Calculated properties

Formula	Case	Theory	Remark	Result
Si dangling bond back-bonded to three N atoms near the Si3N4/GaN(1-100) interface	4.5 Å into the amorphous Si3N4 from interface 1, total charge 0, reaction: Si• + H2 → Si-H + H	RPBE	one path at one site in one model; the released atom ends up bonded, not free; not checked against measurements	energy of the reaction-path starting point relative to the neutral dangling bond and H2 at infinite separation 0.96 eV; apparent reaction barrier measured from the isolated neutral dangling bond and gaseous H2 1.46 eV
a Si dangling bond (backed by three O) near the interface of SiO2 on Si(001) under 1.5% biaxial compression	3.6 Å into the amorphous SiO2 from interface 2, total charge 0, reaction: Si• + H2 → Si-H + H	DFT-r2SCAN	one path at one site in one model; the same calculation in HSE06 missed its lab check	energy of the reaction-path starting point relative to the neutral dangling bond and H2 at infinite separation -0.02 eV; apparent reaction barrier measured from the isolated neutral dangling bond and gaseous H2 0.44 eV; final-state energy on the reaction path, measured from the unreacted neutral dangling bond and isolated H2 0.36 eV; reaction energy referenced to isolated reactants, with the products fully separated 0.43 eV